Formula & Space group & Method & Calculated band-gap energy [eV] \\
\hline
LaMgPd$_6$ & P4/mmm & r2SCAN & 0.00 \\